Task: estimate the HSE06 on r2SCAN+rVV10 geometries result for Ta_Hf-doped HfS2 (P-3m1) at 11.1% site fraction, 1.7×10²¹ Ta/cm³ (bulk layered compound, periodic impurities in the neutral charge state, lattice vectors from r2SCAN+rVV10 before doping, SOC off) (remark: not checked against measurements; its carriers are neither clearly free nor bound).
Answer: average energy above E_V of the second-lowest majority-spin Ta d-derived level in the CB 2.13 eV, lower edge of the second-lowest majority-spin Ta d resonance in the conduction band relative to the valence band maximum 2.13 eV, maximum energy of the second-lowest majority-spin Ta d level within the conduction band above the VBM 2.13 eV, filling of the second majority-spin Ta d level counted up from the lowest, in the conduction band 0.0 % and Ta character of the second-lowest majority-spin Ta d resonance in the conduction band 48 %